Simulation summary

r2SCAN+rVV10 predicts that the band of the bend of SiH bonded to Ge and two Si (2 modes per cell) at the reacting site before the step SiH2Cl* → SiH* + HCl(g) (at two bonded surface atoms (Ge-SiH2Cl and Ge-H)) on Si(110) covered with hydrogen except at the reacting site (supercell cross-section 1.3 nm²) has a ν̃_harm of the band's lowest-wavenumber component of 623 1/cm and a harmonic vibrational frequency of the band's highest mode of 633 1/cm. r2SCAN+rVV10 predicts that the band of the C-C stretch of CH bonded to two C and Hf (the higher in wavenumber of 2 such; 2 modes per cell) at the reacting site before the step O-Hf(C5H5)(NMe2)2* → O-HfH(C5H5)(NMe2)* + MeN=CH2 (earlier: HfCp(NMe2)3 binds at O-H and loses NMe2 as HNMe2) on alpha-cristobalite SiO2 (101) surface carrying 4.9 × 10¹⁴ single silanols/cm² (supercell cross-section 1.6 nm²) (remark: such values missed their lab check in r2SCAN+rVV10) has a ν̃_harm of the band's lowest-wavenumber component of 1389 1/cm and a harmonic vibrational frequency of the band's highest mode of 1395 1/cm. r2SCAN+rVV10 predicts that the band of the Ge-H stretch of GeH bonded to three Ge (2 modes per cell) at the reacting site after the step SiH4(g) → SiH3* + H* (at two bonded surface atoms (bare Ge and bare Ge)) on otherwise H-covered Ge(110) (1.4 nm² cell) (remark: the product may have lower forms) has a ν̃_harm of the band's lowest-wavenumber component of 2039 1/cm and a harmonic vibrational frequency of the band's highest mode of 2046 1/cm.